| formula | space group | case | method | remark | work function [eV] | lab value |
|---|---|---|---|---|---|---|
| RuTi | Pm-3m | (110) surface, 8.6 Å film | GGA-PBEsol | - | 4.64 | - |
| hafnium pentatelluride (HfTe5) | Cmcm | 2D sheet, 1L | LDA | - | 4.61 | - |
| WNbSi4 | - | (001) film, about 12 Å thick, with As for the outermost Si | SCAN | - | 4.83 | - |
| HfWC | P3m1 | (11-20) surface, 4.6 Å film | GGA-PBE | - | 3.47 | - |
| GeSb2Se4 | - | neutral Ge-on-Sb antisite (site 2 of 2) in a sheet, 28-atom cell | LDA | doubtful | 5.44 | - |
| ordered Hf0.5Zr0.5 | P-6m2 | (11-20) face, 6.3 Å thick layer | r²SCAN | - | 3.05 | - |
| C | - | sheet | r2SCAN+rVV10 | doubtful | 4.31 | - |
| ZrSnSe4 | P2/m | 2D sheet, 1L | PBE+D3(BJ) | - | 5.78 | - |
| tantalum phosphide (TaP) | P-6m2 | (11-20) face, 8.2 Å thick layer | GGA-PBEsol | - | 4.25 | - |
| hcp copper | P63/mmc | (10-11) face, 5.9 Å thick layer | GGA-PBE | - | 4.65 | Cu (Fm-3m): work function 4.59 eV |
| ordered GaSe0.5S0.5 | - | neutral Ga-site vacancy (next to 1 Ga and 3 S) in a sheet, 36 atoms/cell | LDA | doubtful | 6.06 | - |
| NiAs-type chromium antimonide | P63/mmc | (11-20) face, 8.0 Å thick layer | GGA-PBE | - | 4.57 | - |
| L12 ScPd3 | - | (111) face, 9.1 Å thick layer | GGA-PBEsol | - | 4.55 | - |
| Pt2Mo-type VNi2 | Immm | (110) face, 10.2 Å thick layer | GGA-PBEsol | - | 4.99 | - |
| HfSeTe | P3m1 | sheet, 3 layers | LDA | doubtful | 5.14 | - |
| VMnN | I41md | (110) surface, 7.0 Å film | GGA-PBE | - | 3.90 | - |
| PdNiGe2 | Pmn21 | (100) face, 5.3 Å thick layer | PBE+rVV10L | - | 4.42 | - |
| Hf2Mo2CN | Cmmm | (100) surface, 3.5 Å film | GGA-PBE | - | 3.93 | - |
| ZrNi4As2 | P42/mnm | (001) face, 9.3 Å thick layer | LDA | - | 4.68 | - |
| NiCu2 | Immm | (001) face, 11.2 Å thick layer | r²SCAN | - | 4.59 | - |
| LiAl3 | - | film, in (111) orientation,, ca. 12 Å thick, outermost aluminum exchanged for indium | r2SCAN+D4 | - | 3.90 | - |
| InGa2Bi3 | I-4m2 | (100) face, 7.0 Å thick layer | GGA-PBE | - | 4.15 | - |
| Ru2IrCo | I4/mmm | (100) face, 5.6 Å thick layer | LDA | - | 5.10 | - |
| Ge3C | P-6m2 | (11-20) surface, 3.6 Å film | r²SCAN | - | 4.85 | - |